Simulation summary

Within r2SCAN+U, triclinic Cs<sub>2</sub>KV<sub>3</sub>F<sub>12</sub> [P-1] is found to have a stiffness matrix element C<sub>11</sub> of 45.7 GPa, a stiffness matrix element C<sub>12</sub> of 16.4 GPa, a stiffness matrix element C<sub>13</sub> of 15.0 GPa, a stiffness matrix element C<sub>22</sub> of 64.2 GPa, a stiffness matrix element C<sub>23</sub> of 34.4 GPa and a stiffness matrix element C<sub>33</sub> of 72.6 GPa.